{"formula": "1:2 ordered perovskite barium cobalt niobate(10-11)", "case": "terminated by a half layer of CoO2 over BaO", "xc": "r2SCAN+U", "average surface energy of the two slab faces [J/m2]": 1.13, "azimuthally averaged mean surface stress (tensile > 0) [N/m]": -0.4}
{"formula": "Ti8ON7(3 1 1)", "sg": "No. 225", "case": "terminated by Ti (out of 3 Ti) over Ti and, on the other side, terminated by 2 Ti (out of 3 Ti) over 4 N", "xc": "DFT (r2SCAN)", "average surface energy of the two slab faces [J/m2]": 2.60, "azimuthally averaged mean surface stress (tensile > 0) [N/m]": 1.3}
{"formula": "AlZn2AgSe4(1 1 0)", "sg": "No. 121", "case": "terminated by AgAlSe2 over Se and, on the other side, terminated by Se over 2 Zn", "xc": "DFT (r2SCAN)", "average surface energy of the two slab faces [J/m2]": 0.42, "azimuthally averaged mean surface stress (tensile > 0) [N/m]": 0.5}
{"formula": "W4TiB6(1 1 0)", "sg": "No. 65", "case": "terminated by a half layer of B over Ti and, on the other side, terminated by a half layer of B over W, B and W", "xc": "DFT (r2SCAN)", "average surface energy of the two slab faces [J/m2]": 3.55, "azimuthally averaged mean surface stress (tensile > 0) [N/m]": 4.0}
{"formula": "Al7Cu2Y2La(10-11)", "sg": "No. 166", "case": "terminated by Cu over 2 Al and, on the other side, terminated by Y over Al", "xc": "DFT (r2SCAN)", "average surface energy of the two slab faces [J/m2]": 1.39, "azimuthally averaged mean surface stress (tensile > 0) [N/m]": 1.3}
{"formula": "Ga4Sr3O9(0 1 0)", "sg": "No. 2", "case": "terminated by Sr over O and, on the other side, terminated by O over Ga", "xc": "DFT (r2SCAN)", "average surface energy of the two slab faces [J/m2]": 1.05, "occupied surface-state energy referenced to the valence band top [eV]": 0.43, "azimuthally averaged mean surface stress (tensile > 0) [N/m]": -0.3}
{"formula": "ZnCu2SiTe3S(1 1 0)", "sg": "No. 8", "case": "terminated by a half layer of Zn over Te", "xc": "DFT (r2SCAN)", "average surface energy of the two slab faces [J/m2]": 0.38, "azimuthally averaged mean surface stress (tensile > 0) [N/m]": 0.5}
{"formula": "MoZr5(0 0 1)", "sg": "No. 12", "case": "terminated by Zr over Zr and Mo and, on the other side, terminated by Zr over Zr and Zr", "xc": "DFT (r2SCAN)", "average surface energy of the two slab faces [J/m2]": 1.59, "azimuthally averaged mean surface stress (tensile > 0) [N/m]": 1.3}
{"formula": "huntite-type YSc3B4O12(10-11)", "case": "terminated by O over O and B and, on the other side, terminated by 2 O over Sc", "xc": "DFT (r2SCAN)", "average surface energy of the two slab faces [J/m2]": 0.92, "occupied surface-state energy referenced to the valence band top [eV]": 0.80, "azimuthally averaged mean surface stress (tensile > 0) [N/m]": 1.6}
{"formula": "PdIrMg4La2(0 0 1)", "sg": "No. 38", "case": "terminated by La over 2 Mg and Ir and, on the other side, terminated by La over 2 Mg and Pd", "xc": "DFT (r2SCAN)", "average surface energy of the two slab faces [J/m2]": 0.85, "azimuthally averaged mean surface stress (tensile > 0) [N/m]": 1.2}
{"formula": "langasite-type HfGa5La3O14(11-21)", "case": "terminated by 2 O over O, GaO (out of GaO2) and GaO and, on the other side, terminated by O (out of GaO2) over O", "xc": "DFT (r2SCAN)", "average surface energy of the two slab faces [J/m2]": 1.09, "azimuthally averaged mean surface stress (tensile > 0) [N/m]": 1.4}
{"formula": "TaCrF6(1 0 1)", "sg": "No. 139", "case": "terminated by 2 F over F and, on the other side, terminated by Cr over 2 F", "xc": "DFT (r2SCAN)", "average surface energy of the two slab faces [J/m2]": 0.35, "azimuthally averaged mean surface stress (tensile > 0) [N/m]": 0.4}
{"formula": "FeHfSi2(0 0 1)", "sg": "No. 71", "case": "terminated by Fe2Si4 over 2 Hf and, on the other side, terminated by 2 Hf over 2 Si", "xc": "DFT (r2SCAN)", "average surface energy of the two slab faces [J/m2]": 2.08, "azimuthally averaged mean surface stress (tensile > 0) [N/m]": 1.8}
{"formula": "Ca3As4(1 3 0)", "sg": "No. 43", "case": "terminated by Ca (out of 3 Ca) over a half layer of As and 2 As and, on the other side, terminated by a half layer of As over 2 Ca (out of 3 Ca) and 2 As", "xc": "r2SCAN+rVV10", "average surface energy of the two slab faces [J/m2]": 0.79, "azimuthally averaged mean surface stress (tensile > 0) [N/m]": 0.8}
{"formula": "CaSrSeS(10-17)", "sg": "No. 160", "case": "terminated by a half layer of Ca over S and, on the other side, terminated by a half layer of Ca over Se", "xc": "r2SCAN+rVV10", "average surface energy of the two slab faces [J/m2]": 0.84, "occupied surface-state energy referenced to the valence band top [eV]": 0.23, "azimuthally averaged mean surface stress (tensile > 0) [N/m]": 0.1}
{"formula": "HfMnZnS4(0 0 1)", "sg": "No. 74", "case": "terminated by a half layer of Zn over 2 S and, on the other side, terminated by a half layer of Zn over Hf2S4", "xc": "DFT (r2SCAN)", "average surface energy of the two slab faces [J/m2]": 0.71, "azimuthally averaged mean surface stress (tensile > 0) [N/m]": 1.2}
{"formula": "AlCuTeSe(1 1 0)", "sg": "No. 24", "case": "terminated by CuAlTe2 over CuAlSe2 and, on the other side, terminated by CuAlSe2 over CuAlTe2", "xc": "DFT (r2SCAN)", "average surface energy of the two slab faces [J/m2]": 0.39, "azimuthally averaged mean surface stress (tensile > 0) [N/m]": 0.4}
{"formula": "Ru4LaSb12(2 1 1)", "sg": "No. 204", "case": "terminated by Sb over LaRu2 and, on the other side, terminated by Sb over Sb and Sb", "xc": "DFT (r2SCAN)", "average surface energy of the two slab faces [J/m2]": 1.14, "azimuthally averaged mean surface stress (tensile > 0) [N/m]": 0.4}
{"formula": "NbAs", "sg": "I41md", "case": "(103) surface, ending in Nb over NbAs and, on the other side, ending in As over NbAs", "xc": "DFT (r2SCAN)", "average surface energy of the two slab faces [J/m2]": 1.96, "azimuthally averaged mean surface stress (tensile > 0) [N/m]": -0.8}
{"formula": "pyrochlore Ir2Ca2O7(1 1 0)", "case": "terminated by 2 O over CaIr and, on the other side, terminated by CaIrO3 over 2 O", "xc": "DFT (r2SCAN)", "average surface energy of the two slab faces [J/m2]": 1.54, "azimuthally averaged mean surface stress (tensile > 0) [N/m]": 0.6}
{"formula": "A15 BiNb3(1 0 0)", "case": "terminated by Nb over Nb2Bi and, on the other side, terminated by Nb2Bi over Nb", "xc": "DFT (r2SCAN)", "average surface energy of the two slab faces [J/m2]": 1.99, "azimuthally averaged mean surface stress (tensile > 0) [N/m]": 2.3}
{"formula": "Hf2Co2Ir2GaAl", "sg": "P-4m2", "case": "(001) surface, ending in HfGa over CoIr and, on the other side, ending in CoIr over HfAl", "xc": "DFT (r2SCAN)", "average surface energy of the two slab faces [J/m2]": 2.56, "azimuthally averaged mean surface stress (tensile > 0) [N/m]": 3.6}
{"formula": "Fe2NiPdN", "sg": "P4/mmm", "case": "(001) surface, ending in NiPd over Fe2N and, on the other side, ending in Fe2N over NiPd", "xc": "DFT (r2SCAN)", "average surface energy of the two slab faces [J/m2]": 1.80, "azimuthally averaged mean surface stress (tensile > 0) [N/m]": 2.0}
{"formula": "TiBa3S5(1 1 0)", "sg": "No. 140", "case": "terminated by Ba2S2 over Ba and, on the other side, terminated by Ba over 2 S", "xc": "r2SCAN+rVV10", "average surface energy of the two slab faces [J/m2]": 0.75, "occupied surface-state energy referenced to the valence band top [eV]": 0.31, "azimuthally averaged mean surface stress (tensile > 0) [N/m]": 0.5}
{"formula": "AlAu4Mg(2 0 -1)", "sg": "No. 12", "case": "terminated by Au over Al and, on the other side, terminated by Au over Mg", "xc": "DFT (r2SCAN)", "average surface energy of the two slab faces [J/m2]": 1.12, "azimuthally averaged mean surface stress (tensile > 0) [N/m]": 2.5}
{"formula": "ordered Cd0.5Zn0.5S(1 1 -3)", "sg": "No. 8", "case": "terminated by CdZnS2 over CdZnS2", "xc": "DFT (r2SCAN)", "average surface energy of the two slab faces [J/m2]": 0.49, "azimuthally averaged mean surface stress (tensile > 0) [N/m]": 0.1}
{"formula": "AlInAg2Se4(1 0 1)", "sg": "No. 82", "case": "terminated by Ag over Se and, on the other side, terminated by Se over Al, Se and In", "xc": "r2SCAN+rVV10", "average surface energy of the two slab faces [J/m2]": 0.51, "azimuthally averaged mean surface stress (tensile > 0) [N/m]": 0.1}
{"formula": "θ-TaN", "sg": "P-6m2", "case": "(10-11) surface, ending in N over Ta and, on the other side, ending in Ta over N", "xc": "DFT (r2SCAN)", "average surface energy of the two slab faces [J/m2]": 3.36, "azimuthally averaged mean surface stress (tensile > 0) [N/m]": 4.9}
{"formula": "SnMn(10-10)", "sg": "No. 191", "case": "terminated by SnMn over Sn and, on the other side, terminated by Sn over 2 Mn", "xc": "DFT (r2SCAN)", "average surface energy of the two slab faces [J/m2]": 0.96, "azimuthally averaged mean surface stress (tensile > 0) [N/m]": 0.0}
{"formula": "hexagonal tantalum disilicide(10-11)", "case": "terminated by Si over TaSi and, on the other side, terminated by 2 Si over Si", "xc": "DFT (r2SCAN)", "average surface energy of the two slab faces [J/m2]": 2.21, "azimuthally averaged mean surface stress (tensile > 0) [N/m]": 2.1}
{"formula": "Pd5InAs", "sg": "P4/mmm", "case": "(001) surface, ending in As over 2 Pd and, on the other side, ending in 2 Pd over PdIn", "xc": "DFT (r2SCAN)", "average surface energy of the two slab faces [J/m2]": 1.48, "azimuthally averaged mean surface stress (tensile > 0) [N/m]": 1.2}
{"formula": "RhPdCuS4(1 1 0)", "sg": "No. 74", "case": "terminated by a half layer of Cu over PdRhS4", "xc": "DFT (r2SCAN)", "average surface energy of the two slab faces [J/m2]": 0.84, "azimuthally averaged mean surface stress (tensile > 0) [N/m]": -0.2}